Task: estimate the DFT-LDA result for Al0.67Sc0.33N in the wurtzite structure with 2.08% C and 2.08% O anion substitution (stress-free, one quasi-random Al32Sc16CN46O cell, single domain) (remark: not checked against measurements).
Answer: 33 component of the piezoelectric stress tensor e 2.87 C/m², 31 component of the piezoelectric stress tensor e -0.82 C/m², 15 component of the piezoelectric stress tensor e -0.26 C/m² and e31,f -2.95 C/m²

Q: What does r2SCAN meta-GGA give for Ga-substituted wurtzite Al0.75Sc0.25N (8.33% cation-site substitution) ((0001) film at +3% biaxial strain, one quasi-random Al32Sc12Ga4N48 cell, single domain) (remark: not checked against measurements)?
A: The 33 component of the piezoelectric stress tensor e is 2.95 C/m², the 31 component of the piezoelectric stress tensor e is -0.55 C/m², the 15 component of the piezoelectric stress tensor e is -0.08 C/m² and the e31,f is -2.42 C/m².